Calculated properties

| Formula | System | Functional | Remark | V self-force constant along the softest principal axis [eV/Å²] | V self-force constant in the principal direction of intermediate stiffness [eV/Å²] | on-site spring constant k_max of vanadium in the direction of greatest stiffness [eV/Å²] |
|---|---|---|---|---|---|---|
| 4H-SiC | vanadium atom occupying a Si lattice site, 4H, Si(k) site, q = +1 | PBEsol | from a small supercell, whose images affect the defect strongly | 23.5 | 27.8 | 27.8 |